a-InGaZnO4 cooled at a rate of 3 × 10¹² K/s, O atom (bonded to 1 In, 1 Ga and 1 Zn at 1.88 to 2.12 Å), defect-free, melt-quenched sample 5 by LAK on r2SCAN geometries (remark: such values missed their lab check; a learned potential made the glass) → ¹⁷O QCC (C_Q) 3.92 MHz